DFT results

Calculations on GaAg₂Mg₂ [C2/m] with r2SCAN yield a width of the hyperbolic region of 0.00 eV and an interband ε_2 averaged over 800–2500 nm of 48.
Calculations on ZnCuLa [P6̄m2] with r2SCAN yield a width of the hyperbolic region of 0.00 eV and an interband ε_2 averaged over 800–2500 nm of 47.
Calculations on Zn₃La [Pmmn] with r2SCAN yield a width of the hyperbolic region of 0.00 eV and an interband ε_2 averaged over 800–2500 nm of 39.
With r2SCAN, we obtain for Zn₄Cu₄Sc [I4/mmm] a width of the hyperbolic region of 0.00 eV and an interband ε_2 averaged over 800–2500 nm of 41.
With r2SCAN, we obtain for Ag₂IrMg₈ [Immm] a width of the hyperbolic region of 0.00 eV and an interband ε_2 averaged over 800–2500 nm of 46.
Calculations on Sn₂NiMg₈ [Immm] with r2SCAN yield a width of the hyperbolic region of 0.00 eV and an interband ε_2 averaged over 800–2500 nm of 31.
Calculations on Ca3Ga11 [Immm] with r2SCAN yield a width of the hyperbolic region of 0.00 eV and an interband ε_2 averaged over 800–2500 nm of 45.
Calculations on Bi₂Au₆Ba [Immm] with r2SCAN+rVV10 yield a width of the hyperbolic region of 0.00 eV and an interband ε_2 averaged over 800–2500 nm of 29.
Calculations on Al₂GaAg₅ [Pbam] with r2SCAN yield a width of the hyperbolic region of 0.00 eV and an interband ε_2 averaged over 800–2500 nm of 41.
With r2SCAN, we obtain for SnAl₃Zn₄Ba₂ [P4̄m2] a width of the hyperbolic region of 0.00 eV and an interband ε_2 averaged over 800–2500 nm of 23.
Calculations on InCu₂Dy₂ [P4/mbm] with r2SCAN yield a width of the hyperbolic region of 0.00 eV and an interband ε_2 averaged over 800–2500 nm of 32.
With r2SCAN, we obtain for TaN [P-62m] a width of the hyperbolic region of 0.00 eV and an interband ε_2 averaged over 800–2500 nm of 8.3.
With r2SCAN+rVV10, we obtain for SnNi₅Te₂ [I4/mmm] a width of the hyperbolic region of 0.00 eV and an interband ε_2 averaged over 800–2500 nm of 38.
With r2SCAN, we obtain for VMo11 [Immm] a width of the hyperbolic region of 0.00 eV and an interband ε_2 averaged over 800–2500 nm of 24.
Calculations on SnCu₄Ba₂Ge₃ [P4̄m2] with r2SCAN yield a width of the hyperbolic region of 0.00 eV and an interband ε_2 averaged over 800–2500 nm of 23.
Calculations on Al₂AuPdTi₂ [P6̄m2] with r2SCAN yield a width of the hyperbolic region of 0.00 eV and an interband ε_2 averaged over 800–2500 nm of 30.
With r2SCAN, we obtain for W₄V₂Nb₃ [P3̄m1] a width of the hyperbolic region of 0.00 eV and an interband ε_2 averaged over 800–2500 nm of 38.
With r2SCAN, we obtain for ZnMgCa [Pnma] a width of the hyperbolic region of 0.00 eV and an interband ε_2 averaged over 800–2500 nm of 43.
Calculations on Rh₃Y₂Ge [R3̄m] with r2SCAN yield a width of the hyperbolic region of 0.00 eV and an interband ε_2 averaged over 800–2500 nm of 37.
Calculations on Pd₆GeSb₂ [P6̄2m] with r2SCAN yield a width of the hyperbolic region of 0.00 eV and an interband ε_2 averaged over 800–2500 nm of 32.
With r2SCAN, we obtain for Ga₄Ni₃Y [P4/mmm] a width of the hyperbolic region of 0.00 eV and an interband ε_2 averaged over 800–2500 nm of 36.
Calculations on BiAgCa₂ [P4/mmm] with r2SCAN+rVV10 yield a width of the hyperbolic region of 0.00 eV and an interband ε_2 averaged over 800–2500 nm of 24.
Calculations on palladium monotelluride [Imm2] with r2SCAN yield a width of the hyperbolic region of 0.00 eV and an interband ε_2 averaged over 800–2500 nm of 51.
With r2SCAN+rVV10, we obtain for Au2Bi3 [C2/c] a width of the hyperbolic region of 0.00 eV and an interband ε_2 averaged over 800–2500 nm of 77.